antiparallel bilayer of CdCl2 on ZrSe2 with its upper layer shifted 5/12 of the cell's long diagonal from AbC CbA stacking, in-plane positions lettered from the bottom up, anions as capitals, layers strained to match, AbC AcB corresponds to 1/3 by r2SCAN+rVV10 (remark: not checked against measurements) -> stacking energy with respect to AbC AcB 9.14 meV per unit cell, interlayer distance between facing atomic planes 3.149 angstrom, ΔV (top vacuum − bottom vacuum) 58.6 mV
bilayer of BiTeI (I-Bi-Te from the bottom) on BiTeI (Te-Bi-I from the bottom) midway between AbC AcB and AbC BaC stacking, site order: bottom to top, uppercase = anion by rev-vdW-DF2 (remark: not checked against measurements; sensitive to the choice of valence shells) -> stacking energy with respect to AbC AcB 17.82 meV per unit cell, interlayer distance between facing atomic planes 3.424 angstrom
an antiparallel bilayer of CaI2 with its upper layer shifted 5/12 of the cell's long diagonal from AbC CbA stacking, sites lettered from the bottom, anions in capitals, AbC AcB is at 1/3 by r2SCAN+rVV10 (remark: not checked against measurements) -> stacking energy with respect to AbC AcB 9.23 meV per unit cell, interlayer distance between facing atomic planes 3.563 angstrom, ΔV (top vacuum − bottom vacuum) -5.2 mV
bilayer of PtSSe (Se-Pt-S from the bottom) on PtSSe (S-Pt-Se from the bottom) midway between AbC AcB and AbC BaC stacking, site order: bottom to top, uppercase = anion by LDA (remark: not checked against measurements) -> stacking energy with respect to AbC AcB 30.65 meV per unit cell, interlayer distance between facing atomic planes 2.942 angstrom
a bilayer of ZrSSe (S-Zr-Se from the bottom) on ZrSe2 with its upper layer shifted 7/12 of the cell's long diagonal from AbC CbA stacking, sites lettered from the bottom, anions in capitals, strained to a common lattice, AbC AcB is at 1/3 by r2SCAN+rVV10 (remark: not checked against measurements) -> stacking energy with respect to AbC AcB 6.80 meV per unit cell, interlayer distance between facing atomic planes 3.167 angstrom, ΔV (top vacuum − bottom vacuum) -100.6 mV
PtSSe/ZrS₂ van der Waals bilayer in AbC CbA stacking, upper PtSSe layer with S facing ZrS₂, Se facing vacuum and Pt in between, atomic planes listed from the bottom, A/B/C for anions, layers strained to share one in-plane unit cell by HSE06-D3(BJ) on r2SCAN+rVV10 geometries (remark: not checked against measurements; sensitive to the layer spacing, which this method didn't relax) -> stacking energy with respect to AbC AcB 128.33 meV per unit cell
ZrSSe stacked AbC BaC on a SnSe₂ layer, its Se side down and S side up (Se-Zr-S), atomic planes listed from the bottom, A/B/C for anions, layers strained to share one in-plane unit cell by HSE06-D3(BJ) on r2SCAN+rVV10 geometries (remark: not checked against measurements; sensitive to the layer spacing, which this method didn't relax) -> stacking energy with respect to AbC AcB -16.96 meV per unit cell
PtSSe stacked AbC BaC on a HfS₂ layer, its Se side down and S side up (Se-Pt-S), atomic planes listed from the bottom, A/B/C for anions, layers strained to share one in-plane unit cell by LDA (remark: not checked against measurements) -> stacking energy with respect to AbC AcB 24.99 meV per unit cell, interlayer distance between facing atomic planes 2.977 angstrom, ΔV (top vacuum − bottom vacuum) -801.4 mV, interlayer shear mode frequency in the rigid-layer approximation 10.5 cm⁻¹, rigid-layer breathing mode frequency 27.3 cm⁻¹
antiparallel bilayer of CdI2-type ZnBr2 on SnSe2 midway between AbC AcB and AbC BaC stacking, atomic planes listed from the bottom, A/B/C for anions, layers strained to share one in-plane unit cell by rev-vdW-DF2 (remark: not checked against measurements; sensitive to the choice of valence shells) -> stacking energy with respect to AbC AcB 14.72 meV per unit cell, interlayer distance between facing atomic planes 3.301 angstrom
antiparallel bilayer of CdCl2 on SnSe2 with its upper layer shifted 5/6 of the cell's long diagonal from AbC CbA stacking, in-plane positions lettered from the bottom up, anions as capitals, layers strained to match, AbC AcB corresponds to 1/3 by r2SCAN+rVV10 (remark: not checked against measurements) -> stacking energy with respect to AbC AcB 41.12 meV per unit cell, interlayer distance between facing atomic planes 3.520 angstrom, ΔV (top vacuum − bottom vacuum) 44.9 mV
antiparallel bilayer of CdI2-type ZnI2 midway between AbC AcB and AbC BaC stacking, site order: bottom to top, uppercase = anion by r2SCAN+rVV10 (remark: not checked against measurements) -> stacking energy with respect to AbC AcB 13.86 meV per unit cell, interlayer distance between facing atomic planes 3.683 angstrom
a bilayer of SnSSe (S-Sn-Se from the bottom) on SnS2 in AbC CbA stacking, sites lettered from the bottom, anions in capitals, strained to a common lattice by rev-vdW-DF2 (remark: not checked against measurements; sensitive to the choice of valence shells) -> stacking energy with respect to AbC AcB 85.40 meV per unit cell, interlayer distance between facing atomic planes 3.707 angstrom
antiparallel bilayer of CdI2-type CaBr2 with its upper layer shifted 5/12 of the cell's long diagonal from AbC CbA stacking, sites lettered from the bottom, anions in capitals, AbC AcB is at 1/3 by r2SCAN+rVV10 (remark: not checked against measurements) -> stacking energy with respect to AbC AcB 8.87 meV per unit cell, interlayer distance between facing atomic planes 3.240 angstrom, ΔV (top vacuum − bottom vacuum) -23.4 mV
an antiparallel bilayer of CdI2-type ZnBr2 on ZrSe2 in AbC CbA stacking, sites lettered from the bottom, anions in capitals, strained to a common lattice by r2SCAN+rVV10 (remark: not checked against measurements) -> stacking energy with respect to AbC AcB 65.85 meV per unit cell, interlayer distance between facing atomic planes 3.798 angstrom, ΔV (top vacuum − bottom vacuum) 99.9 mV